Simulation summary

[r2SCAN with spin–orbit coupling] Ba2Y2O5 [C2/m, monoclinic], holes: peak τ-scaled power factor σS²/τ at 300 K = 11 ×10¹⁰ W/(m K² s), peak τ-scaled power factor σS²/τ at 600 K = 22 ×10¹⁰ W/(m K² s), peak τ-scaled power factor σS²/τ at 900 K = 27 ×10¹⁰ W/(m K² s)